Calculated properties

Task: estimate the PBEsol result for Sr$_{4}$NbSb$_{3}$O$_{14}$ (Cm) (+2% biaxial strain in the (001) plane, other dimensions held).
Answer: nearest-neighbor distance averaged over all atoms 2.065 angstrom, minimum first-shell distance around O 1.901 angstrom and longest O bond length in the first coordination shell 2.136 angstrom

Task: estimate the r2SCAN result for Al$_{2}$GaP$_{2}$As (I4mm) (+1.5% biaxial strain in the (110) plane, other dimensions held).
Answer: nearest-neighbor distance averaged over all atoms 2.557 angstrom, minimum first-shell distance around P 2.535 angstrom and longest P bond length in the first coordination shell 2.610 angstrom

Q: What does HSE06 give for half-Heusler TiNiGe (F$\bar{4}$3m) (+2.4% uniaxial strain along [111], other dimensions held)?
A: The nearest-neighbor distance averaged over all atoms is 2.436 angstrom, the minimum first-shell distance around Ni is 2.435 angstrom and the longest Ni bond length in the first coordination shell is 2.480 angstrom.

Task: estimate the HSE06 result for Ga2PSb (Pmc21) (on the lattice of Al2PSb).
Answer: nearest-neighbor distance averaged over all atoms 2.450 angstrom and average of the 4 shortest interatomic distances from the Ga site 2.520 angstrom